Computed values

According to r²SCAN, trigonal ScAlB2N4 [P3m1] has an effective mass of electrons of 1.20 mₑ.
At the GGA-PBE level, rhombohedral Ba3TaNbO8 [R3m] shows an effective mass of electrons of 0.43 mₑ.
At the r2SCAN+D3(BJ) level, an atomically thin sheet of FeOCl-type ZrNI (number of layers: 2) shows an effective mass of electrons of 0.30 mₑ.
At the GGA-PBE level, orthorhombic Al6As4BiSb [C222] shows an effective mass of electrons of 0.08 mₑ.